Computed values

When Mg2LaInSi in I4mm is calculated with GGA-PBEsol, the incompressibility is 59 GPa.
When GeLiP in R3m is calculated with PET-OMat-S (machine-learned potential), the incompressibility is 35 GPa.